DFT results

When a Cr-on-Fe substitution in CuFeTa$_4$ (P4/mcc, #124) (1 in every 4 substituted) is calculated with PBEsol, the density of states within about 0.4 eV of the Fermi level is 1.037 states/eV per atom, the spin polarisation near the Fermi level is 0.90 %, the net spin moment of the cell is 2.509 μB and the largest spin moment on one atom is 0.719 μB.
When an Ag-on-Au substitution (next to 12 Au) in Au$_3$Ni (P4/mmm, #123) (1 in every 24 substituted) is calculated with vdW-DF-C09, the density of states within about 0.4 eV of the Fermi level is 0.935 states/eV per atom.